C on O's site with added H near the interface of amorphous SiO₂ on amorphous InGaZnO₄ (model 2), d_int = 1.7 Å (in a-SiO₂, from interface #1) by HSE06 (remark: one site in one model; the passivant doesn't stay bonded at the defect) → largest local magnetic moment by Hirshfeld analysis, on C, charge state +4 0.57 μB